Simulation summary

Within r²SCAN+rVV10, the polar Pca2₁ phase of ZrO2 with 18.8 cat.% Ce (no applied stress, random alloy modelled by one Zr26Ce6O64 SQS, single-domain, axis convention: 1 the longest axis, 3 parallel to P on the fluorite-referenced branch) (remark: not checked against measurements) is found to have a piezoelectric stress coefficient e33 of -1.64 C/m2, a piezoelectric stress coefficient e31 of -1.01 C/m2, a piezoelectric stress coefficient e32 of -1.67 C/m2, a piezoelectric stress coefficient e15 of -0.11 C/m2 and a piezoelectric stress coefficient e24 of 0.76 C/m2.